Bi1 Ga1 In2 S6 in Cm, no. 8 by MACE-MPA-0+D3(BJ) (machine-learned potential) (remark: doubtful: the cell and its end members may not have kept one structure) -> ΔH_mix relative to BiInS3 (Cmc21) and GaInS3 (Cmc21) 72.06 meV atom⁻¹